Computed values

* GaAl₂BAs₄ in No. 156: r2SCAN meta-GGA heat of formation -0.28 eV per atom
* GaB₂NP₂ in No. 156: r2SCAN meta-GGA heat of formation -0.51 eV per atom